Calculated properties

W2MoTe3SSe2, free-standing 2D crystal
functional: GGA-PBEsol
remark: doubtful
ionization energy: 4.83 eV